According to DLPNO-CCSD(T)/CBS//B3LYP-D4 plus ωB97M-V/SMD solvation, the aqueous reaction SiF3-N(SiH3)2 + HF + H3O⁺ (Si–N cleavage, silicon nitride cluster model) (1 M pre-complexed etchant, +3 explicit H2O, associative route) (remark: this method missed its lab check; ωB97M-V's Si-N barriers are far below those from measured etch rates) has a Gibbs free energy barrier at 25 °C (largest rise from the reactants or any preceding minimum) of 53.8 kJ mol⁻¹ and a log10 k (Eyring, per bond, k in s⁻¹, 25 °C, 1 M preassociated etchant) of 3.4.
According to RPBE ΔSCF on r2SCAN+rVV10 geometries, a C atom (bonded to H and 2 C; one of 2 alike) of intact adsorbed (benzene)(1,3-cyclohexadiene)ruthenium on p(2×1)-O/Mo(110) (0.5 ML, threefold hollow) (at a coverage of 0.89/nm²) (remark: its lab check passed, but had no case like this; partly dissociated, with a bond stretched by over 18%; at best metastable, as a reacted form is lower) has a C 1s binding energy (referenced to the Fermi level, calibrated to one measured line) of 283.81 eV.
According to transition-state theory on rev-vdW-DF2//r2SCAN+rVV10, the reaction [C6H6N]* + Ru(EtCp)2 → EtCp* + [C6H6N]Ru(EtCp) (Ru(EtCp)2 = bis(ethylcyclopentadienyl)ruthenium) at a full inhibitor layer of aniline (bound by aniline → C6H6N* + ½ H2; 5.4 per nm²), less one molecule per cell, on clean copper (111) surface (1.48 nm² periodic slab, gas held at 10 Pa) (remark: not checked against measurements; a higher saddle may lie on the way; a surface atom is drawn up, over an unknown barrier; no saddle was found; the products lie above the transition state; with estimated vibrations) has a log₁₀ of the net reaction rate per surface site (s⁻¹) at 150 °C, side reactions ignored of -44.0, a log₁₀ of the net reaction rate per surface site (s⁻¹) at 250 °C, side reactions ignored of -35.0 and a log₁₀ of the net reaction rate per surface site (s⁻¹) at 350 °C, side reactions ignored of -28.9.
At the r2SCAN with a full core hole level, a hydroxyl's O at interstitial H (charge +1) in a-InGaZnO4 (remark: such values missed their lab check; a learned potential made the glass; some sites aren't minima in HSE06; some sites include a lasting rearrangement of the glass) shows an average oxygen K-edge X-ray absorption threshold of 61 sites, taken where the cross section reaches 0.25 Mb with 1 eV broadening and calibration against the measured peak of ZnO of 533.60 eV, a lowest site-resolved O K-edge NEXAFS onset (61 sites, threshold of 0.25 Mb, spectra broadened by 1 eV and calibrated to the experimental peak of ZnO) of 532.36 eV, a photon energy at which the O K-edge absorption cross-section rises to 0.25 Mb (highest of 61 sites, 1 eV broadening, calibrated on the experimental ZnO peak) of 534.45 eV, a site-to-site variation in the oxygen K-edge onset (1σ, 61 sites) of 0.40 eV, a site-averaged oxygen K-edge X-ray absorption onset for the 4 atoms bound to 1 gallium and 1 zinc (taken at 0.25 Mb after 1 eV broadening and calibration to the experimental peak of ZnO) of 533.63 eV and a site-averaged oxygen K-edge X-ray absorption onset for the 7 atoms bound to 1 gallium and 2 zinc (taken at 0.25 Mb after 1 eV broadening and calibration to the experimental peak of ZnO) of 534.03 eV.
At the PBEsol level, SrIn3 (P63/mmc) (r2SCAN structure) shows a v_F (Fermi-surface average) of 7.04 ×10⁵ m/s.
According to TASK on r2SCAN+rVV10 geometries, a shorted capacitor of polar (Pca21) Hf0.5Zr0.5O2 (001) between W(110) electrodes (8 cation planes thick, ordered alloy, bcc W strained to fit the film, abrupt single-domain model, polarization counted from cubic fluorite, with 1/2 O removed for each outermost cation at its top interface) (remark: not checked against measurements) has a ΔΦ_Bn (mean of top and bottom interfaces, up minus down polarization) of -0.53 eV.
At the HSE06 (relaxed in HSE06) level, the O-site N dopant in amorphous InGaZnO (In/Ga/Zn = 2/1/1) (site average) (remark: a learned potential made the glass; not checked against measurements, and a related check on crystals missed) shows a (0/+1) defect level below the bottom of the conduction band of 0.74 eV, a (-1/0) defect level below the bottom of the conduction band of 0.85 eV, a (-1/+1) defect level above the top of the valence band of 1.61 eV, a (0/+1) defect level above the top of the valence band of 1.65 eV and a (-1/0) defect level above the top of the valence band of 1.54 eV.
At the LDA level, SrTiO3 in the perovskite structure with 1 La and 1 N substituting for Sr and O, respectively, per 4 f.u. (minimum-energy configuration among those sampled, fully optimized, P1 symmetry, a ≤ b ≤ c in pseudocubic notation) (remark: not checked against measurements; the cell is polar, so this may be a frozen ferroelectric's response; omits the quantum motion that keeps real SrTiO3 non-polar; includes local shifts around the defects) shows an ionic contribution to the polarization based on formal charges of 6.6 μC/cm2.
At the RPBE//r2SCAN+rVV10 level, the reaction Ru(PhEt)(Et-chd) → C16H21Ru* + H* (by C-H scission; Ru(PhEt)(Et-chd) = (1-ethyl-1,4-cyclohexadiene)(ethylbenzene)ruthenium) on clean platinum (111) surface (surface cell area 1.07 nm²) (remark: r2SCAN+rVV10 missed its lab check on barriers; crowded by its periodic images; its electronic state is in doubt) shows an E_TS relative to the separated reactants of 1.47 eV.
At the LAK + Boltzmann transport with a constant relaxation time level, GaTaNi2 (No. 225) (at the r2SCAN equilibrium geometry) (remark: the same calculation in r2SCAN missed its lab check on Hall coefficients for a constant mean free path; the lattice has imaginary phonons at 295 K in one or more functionals) shows an ordinary low-field Hall coefficient R_H at 295 K (negative for electrons) of 1.72 ×10⁻¹⁰ m³/C.
According to transition-state theory on HSE06-D3(BJ)//r2SCAN+rVV10, the reaction O-H* + Hf(NMe2)4 → O-Hf(NMe2)3* + HNMe2 (Hf(NMe2)4 = tetrakis(dimethylamido)hafnium) at a full inhibitor layer of 1,2,4-triazole (bound by triazole + OH* → C2H2N3* + H2O; 4.2 per nm²) on non-crystalline HfO2 with 6.7 surface OH groups per square nanometer (1.19 nm² periodic slab, gas held at 10 Pa) (remark: not checked against measurements; a surface atom is drawn up, over an unknown barrier; one patch of a glass that a learned potential made; with estimated vibrations) has a log₁₀ of the net reaction rate per surface site (s⁻¹) at 150 °C, side reactions ignored of -7.6, a log₁₀ of the net reaction rate per surface site (s⁻¹) at 250 °C, side reactions ignored of -7.6 and a log₁₀ of the net reaction rate per surface site (s⁻¹) at 350 °C, side reactions ignored of -7.5.
According to PBEsol, perovskite CaTiO3 ((001) film at -2% biaxial strain, space group Pm, pseudocubic axes a ≤ b, single domain at 0 K and fixed strain) (remark: the same calculation in r2SCAN+rVV10 missed its lab check; the cell is polar, so this may be a frozen ferroelectric's response; r2SCAN+rVV10 missed a lab check of how strain shifts anatase's soft mode; r2SCAN+rVV10 overestimates undoped CaTiO3's permittivity) has an electric-field-induced polarisation at 1 MV/cm along the softer of the two film-normal directions of 7.51 μC/cm2 and a stored energy density at an out-of-plane field of 1 MV/cm in the softer direction of 4.36 J/cm³.